{"formula": "NiCu2Al3", "sg": "No. 123", "xc": "PBEsol", "density of states within about 0.2 eV of the Fermi level [states/eV per atom]": 0.215, "Drude plasma energy (mean over directions) [eV]": 6.412, "Drude plasma energy (in the basal plane) [eV]": 6.657, "Drude plasma energy (along c) [eV]": 5.889, "resistivity times mean free path, ρλ (mean over directions) [10⁻¹⁶ Ω m²]": 11.68, "resistivity times mean free path, ρλ (in the basal plane) [10⁻¹⁶ Ω m²]": 10.82}
{"formula": "B1 KBr", "xc": "BLYP", "static permittivity": 6, "experiment": "static permittivity 4.8"}
{"formula": "YNiGe3", "sg": "No. 65", "case": "at the lattice parameters of YNiSi3", "xc": "LAK", "remark": "doubtful", "density of states within about 0.2 eV of the Fermi level [states/eV per atom]": 0.229}
{"formula": "SnPt3SSe7", "sg": "No. 156", "case": "+2.4% (0001) biaxial strain", "xc": "rev-vdW-DF2", "density of states within about 0.4 eV of the Fermi level [states/eV per atom]": 0.249}